Calculated properties

When S(O) (4-fold site) in Zr3SiO8 (I-42m, #121) (site fraction 1/32) is calculated with PBE0, the calculated maximum gap around the Fermi energy is 5.316 eV and the calculated energy of the lowest unoccupied state relative to the highest occupied state is 5.316 eV. We ran r2SCAN on Hf(Ti) (8-fold site) in Ti5Si3 (P63/mcm, #193) (site fraction 1/30) and found that its energy of substitution is 0.69 eV. We ran r2SCAN on the NbWO4(110) surface (I41md, #109) (7.3-Å-thick slab) and found that its mean nearest-neighbor separation is 1.939 Å, its film thickness measured between the outermost atomic centers is 7.624 Å and its shortest interatomic contact is 1.865 Å. When V(Te)⁰ in a sheet of WMoSe2Te2 (36-atom host supercell, chemical potentials taken from the elemental phases) is calculated with HSE06, the defect formation energy is 2.53 eV. We ran LDA on the (11-20) surface of HgZn4STe4 (R3m) (6.4 Å film) and found that its E_vac − E_VBM is 5.55 eV. When Ba2CaCr2O6 (I4/mmm, #139) is calculated with HISS, the calculated maximum gap around the Fermi energy is 2.644 eV, the calculated energy of the lowest unoccupied state relative to the highest occupied state is 2.644 eV and the largest on-site spin moment is 2.530 Bohr magnetons. We ran MACE-MPA-0 (machine-learned potential) on Pt3Te8 (R-3, #148) and found that its bulk modulus B0 is 44 GPa. When Nb4Ir4Ga2BiSb (I-4, #82) is calculated with r²SCAN+rVV10, the volume per atom is 19.1 Å3/atom. When Cr2Pd3Pt5 (Pm) is calculated with PET-OMat-S (machine-learned potential) (remark: not the ground state), the aggregate shear-wave velocity VS is 2.229 km s⁻¹ and the ΘD (elastic) is 300.0 K. We ran optB88-vdW on HfSnPtS6 (P312) and found that its calculated band gap is 1.22 eV. When a 2D sheet of In2S3 (Cmc21, #36) (2L) is calculated with r²SCAN+D3(BJ)-ATM, the electron effective mass is 0.23 mₑ. We ran PBEsol on C substituting for N in Sc3GeN2 (P63/mmc) (1 in 12) and found that its energy of substitution is 2.85 eV.